Computed values

When Ag(Al) in wurtzite aluminium nitride (charge 0, spin 1, about C1 symmetry, nucleus: Al with 4 N at 1.88 to 1.90 Å, 4.59 Å from the atom with the most spin) is calculated with r²SCAN on HSE06 geometries, the quadrupole coupling constant CQ(²⁷Al) is 3.07 MHz and the net spin within the atom's Voronoi cell is 0.000 electrons.